DFT results

amorphous oxide with a metal composition of In:Ga:Zn = 3:2:1, In atom (bonded to 6 O at 2.06 to 2.41 Å) (the higher in coupling of 2 such), quenched, defect-free, sample ID 2 by r2SCAN (remark: such values missed their lab check, which had only other elements; a learned potential made the glass) → nuclear quadrupole interaction constant C_Q(¹¹⁵In) 268 MHz, asymmetry parameter η of the electric field gradient tensor 0.78
amorphous oxide with a metal composition of In:Ga:Zn = 1:3:2, In atom (bonded to 5 O; 3.14 Å from the defect) at interstitial H (charge -1; as a hydroxyl; nearest metals Ga at 2.4 Å, Zn at 2.7 Å, Ga at 2.9 Å, In at 3.1 Å and In at 3.2 Å) by HSE06 on r2SCAN geometries (remark: such values missed their lab check, which had only other elements; a learned potential made the glass; metals trap two of the electrons, and in HSE06 such forms are almost never as stable as charge +1; includes a lasting rearrangement of the glass) → nuclear quadrupole interaction constant C_Q(¹¹⁵In) -300 MHz
amorphous In-Zn oxide (In:Zn = 1:5), In atom (bonded to 6 O at 2.06 to 2.27 Å), defect-free, quenched sample 1 by r2SCAN with semicore states (remark: such values missed their lab check, which had only other elements; a learned potential made the glass) → nuclear quadrupole interaction constant C_Q(¹¹⁵In) -193 MHz
low-density amorphous structure of InGaZnO$_{4}$ at 5.53 grams per cubic centimetre, In atom (bonded to 5 O; 2.70 Å from the defect) at interstitial H (charge -1; as a hydroxyl; nearest metals Ga at 2.4 Å, In at 2.6 Å, In at 2.7 Å, Ga at 2.7 Å and Ga at 2.9 Å) by r2SCAN (remark: such values missed their lab check, which had only other elements; a learned potential made the glass; metals trap two of the electrons, and in HSE06 such forms are almost never as stable as charge +1) → nuclear quadrupole interaction constant C_Q(¹¹⁵In) 197 MHz, asymmetry parameter η of the electric field gradient tensor 0.51
amorphous In-Ga-Zn oxide (In:Ga:Zn = 2:1:2), In atom (bonded to 5 O at 2.06 to 2.28 Å), defect-free, quenched sample 4 by LAK on r2SCAN geometries (remark: such values missed their lab check, which had only other elements; a learned potential made the glass) → nuclear quadrupole interaction constant C_Q(¹¹⁵In) 240 MHz
amorphous oxide with a metal composition of In:Ga:Zn = 3:1:2, In atom (bonded to 6 O; 3.97 Å from the defect) at an O vacancy holding one H (charge +1; as H on metal; the missing O was bonded to 1 In and 3 Zn; nearest metals Zn at 2.0 Å, In at 2.1 Å, Zn at 2.4 Å, Zn at 2.5 Å and Zn at 3.4 Å) by LAK on r2SCAN geometries (remark: such values missed their lab check, which had only other elements; a learned potential made the glass) → nuclear quadrupole interaction constant C_Q(¹¹⁵In) -175 MHz
amorphous In-Ga oxide (In:Ga = 3:1), In atom (bonded to 4 O and 1 H; to 5 O without the defect; 2.03 Å from the defect) at an O vacancy holding one H (charge -1; as H on metal; the missing O was bonded to 4 In; nearest metals Ga at 1.6 Å, In at 2.2 Å, In at 2.3 Å, In at 2.6 Å and In at 3.7 Å) by LAK on r2SCAN geometries (remark: such values missed their lab check, which had only other elements; a learned potential made the glass; it may ionize in a larger cell; metals trap two of the electrons, and in HSE06 such forms are almost never as stable as charge +1) → nuclear quadrupole interaction constant C_Q(¹¹⁵In) 284 MHz
amorphous In-Ga-Zn oxide (In:Ga:Zn = 2:1:1), In atom (bonded to 5 O; 2.63 Å from the defect) at interstitial H (charge -1; as H on metal; nearest metals Zn at 1.6 Å, Zn at 1.7 Å, In at 2.6 Å, Ga at 2.9 Å and Zn at 3.2 Å) by HSE06 on r2SCAN geometries (remark: such values missed their lab check, which had only other elements; a learned potential made the glass; usually not the lowest form at this charge; includes a lasting rearrangement of the glass) → nuclear quadrupole interaction constant C_Q(¹¹⁵In) 354 MHz
non-crystalline In$_{2}$O$_{3}$, In atom (bonded to 5 O; 2.83 Å from the defect) at interstitial H (charge -1; as H on metal; nearest metals In at 1.8 Å, In at 2.0 Å, In at 2.8 Å, In at 3.2 Å and In at 3.3 Å) by r2SCAN (remark: such values missed their lab check, which had only other elements; a learned potential made the glass; usually not the lowest form at this charge) → nuclear quadrupole interaction constant C_Q(¹¹⁵In) -101 MHz, asymmetry parameter η of the electric field gradient tensor 0.83
amorphous oxide with a metal composition of In:Ga:Zn = 4:1:1, In atom (bonded to 5 O; to 6 O without the defect; 2.55 Å from the defect) at an O vacancy holding one H (charge -1; as H on metal; the missing O was bonded to 3 In and 1 Zn; nearest metals Ga at 1.7 Å, In at 1.7 Å, In at 2.5 Å, In at 2.9 Å and Zn at 3.2 Å) by HSE06 on r2SCAN geometries (remark: such values missed their lab check, which had only other elements; a learned potential made the glass; metals trap two of the electrons, and in HSE06 such forms are almost never as stable as charge +1) → nuclear quadrupole interaction constant C_Q(¹¹⁵In) 419 MHz
amorphous In-Ga-Zn oxide (In:Ga:Zn = 2:3:1), In atom (with a share of the trapped electrons; neighbours O at 2.32, 2.38 and 2.38 Å; nearest metal In at 3.21 Å; 2.25 Å from the defect) at an O vacancy holding one H (charge -1; as H on metal; the missing O was bonded to 2 In and 1 Ga; nearest metals Ga at 1.8 Å, In at 2.2 Å, In at 2.2 Å, Ga at 3.4 Å and In at 3.5 Å) by r2SCAN (remark: such values missed their lab check, which had only other elements; a learned potential made the glass; it may ionize in a larger cell; metals trap two of the electrons, and in HSE06 such forms are almost never as stable as charge +1; includes a lasting rearrangement of the glass) → nuclear quadrupole interaction constant C_Q(¹¹⁵In) -220 MHz, asymmetry parameter η of the electric field gradient tensor 0.28
amorphous oxide with a metal composition of In:Ga:Zn = 5:1:3, In atom (with a share of the trapped electrons; neighbours O at 2.17, 2.21 and 2.30 Å; nearest metal In at 2.94 Å; 1.35 Å from the defect) at an O vacancy (charge 0; the missing O was bonded to 2 In and 1 Zn; nearest metals In at 1.4 Å, In at 2.1 Å, Zn at 2.2 Å, In at 3.2 Å and Zn at 3.3 Å) by r2SCAN (remark: such values missed their lab check, which had only other elements; a learned potential made the glass) → nuclear quadrupole interaction constant C_Q(¹¹⁵In) 195 MHz, asymmetry parameter η of the electric field gradient tensor 0.59
amorphous In-Zn-O with In:Zn = 5:1, In atom (bonded to 5 O at 2.08 to 2.19 Å), quenched, defect-free, sample ID 2 by r2SCAN with semicore states (remark: such values missed their lab check, which had only other elements; a learned potential made the glass; the sign means little, as η is near 1) → nuclear quadrupole interaction constant C_Q(¹¹⁵In) 265 MHz
amorphous In-Ga-O with In:Ga = 1:2, In atom (bonded to 6 O; 3.98 Å from the defect) at interstitial H (charge +1; as a hydroxyl; nearest metals Ga at 2.3 Å, In at 2.5 Å, Ga at 2.7 Å, Ga at 2.8 Å and In at 3.1 Å) by r2SCAN (remark: such values missed their lab check, which had only other elements; a learned potential made the glass) → nuclear quadrupole interaction constant C_Q(¹¹⁵In) -359 MHz, asymmetry parameter η of the electric field gradient tensor 0.77
amorphous oxide with a metal composition of In:Ga:Zn = 3:1:1, In atom (neighbours O at 2.07, 2.07, 2.12, 2.16 and 2.23 Å; nearest metal In at 3.07 Å; 2.5 Å from the defect) at an O vacancy (charge +2; the missing O was bonded to 2 In, 1 Ga and 1 Zn; nearest metals Zn at 2.1 Å, In at 2.5 Å, In at 2.5 Å, Ga at 2.7 Å and In at 3.5 Å) by HSE06 on r2SCAN geometries (remark: such values missed their lab check, which had only other elements; a learned potential made the glass; includes a lasting rearrangement of the glass) → nuclear quadrupole interaction constant C_Q(¹¹⁵In) 259 MHz, asymmetry parameter η of the electric field gradient tensor 0.18
amorphous oxide with a metal composition of In:Ga:Zn = 10:1:1, In atom (bonded to 6 O; 3.75 Å from the defect) at an O vacancy holding two H (charge +2; as one H on metal and a hydroxyl; the missing O was bonded to 2 In, 1 Ga and 1 Zn; nearest metals In at 2.1 Å, Zn at 2.2 Å, In at 2.2 Å, Ga at 2.4 Å and Ga at 3.7 Å) by r2SCAN (remark: such values missed their lab check, which had only other elements; a learned potential made the glass) → nuclear quadrupole interaction constant C_Q(¹¹⁵In) 239 MHz, asymmetry parameter η of the electric field gradient tensor 0.76